Formula, Symmetry, System, measured, Theory, Result
Sc₂InGaO₆, "P3̄m1, no. 164", biaxially strained by -1.6% in the (0001) plane, -, MACE-MPA-0+D3(BJ) (machine-learned potential), volume 12.1 Å³/atom
RuV₂NbO₈, "Cmmm, no. 65", -, -, DFT-PBEsol, density of states within about 0.4 eV of the Fermi level 0.409 states/eV per atom; spin polarisation near the Fermi level 6.92 %; largest spin moment on one atom 0.265 μB
ordered Ga₀.₇₅Al₀.₂₅N, "Cm, no. 8", -, "Ga0.75Al0.25N (alloy): optical gap = 4.2 eV (film, nanostructure, 10 K, approximate absorption edge, waveguide layer in GaN quantum dot heterostructure, photoluminescence excitation)", HSE06@PBE, theoretical band gap 3.74 eV
In₂BAs₃, "P3m1, no. 156", -, -, PBEsol+D3(BJ)+SOC, density of states within about 0.2 eV of the Fermi level 0.066 states/eV per atom
W, Im-3m, -, "shear modulus = 152 GPa (bcc), Young's modulus = 410 GPa (bcc), C11 = 522.4 GPa (bcc, 298 K), C12 = 198 GPa (bcc, single crystal, 298 K), C44 = 151 GPa (bcc, single crystal, 298 K), Poisson's ratio = 0.28 (wire)", CHGNet 0.3.0 (machine-learned potential), shear modulus (Hill average) 53.58 GPa; Young's modulus (Hill average) 150.6 GPa; elastic constant C11 321.2 GPa; elastic constant C12 235.7 GPa; elastic constant C44 62.29 GPa; Poisson's ratio (Hill average) 0.405
YGaN₂, "P3m1, no. 156", -, -, DFT-PBEsol, lattice constant a 3.520 Å; lattice constant c 5.450 Å; density 5.300 g/cm³; mean distance to the nearest neighbour 2.020 Å; shortest distance from Y to its first shell of neighbours 2.156 Å; longest distance from Y to its first shell of neighbours 2.310 Å
Ge₂SnTiO₆, "P4mm, no. 99", -, -, DFT-PBE, hole mass (harmonic mean over directions) 0.765 m_e
PbS, -, sheet, -, DFT-PBEsol, electron affinity 2.88 eV